First-principles data

trigonal PbClBr [P3m1, trigonal]
functional: r2SCAN+rVV10
theoretical band gap: 2.90 eV

monoclinic V3Ba2O9 [P2_1, monoclinic], +0.75% uniaxial deformation along [001]
functional: hybrid DFT (HSE06)
theoretical band gap: 2.87 eV

cadmium tin phosphide chalcopyrite, +3% [110]/[001] shear strain
functional: hybrid DFT (HSE06)
theoretical band gap: 1.09 eV
measured: unstrained CdSnP2 (chalcopyrite, I-42d): band gap = 1.17 eV (298 K, direct)

rhombohedral NaTe [R3m, rhombohedral]
functional: vdW-DF2
theoretical band gap: 0.00 eV